Simulation summary

Q: What does r²SCAN+rVV10 give for an Y(La) center (3-fold site) in La5 Pt2 Sn1 [Fmmm] (1/20 substitution)?
A: The density of states within about 0.4 eV of the Fermi level is 0.909 states/eV per atom.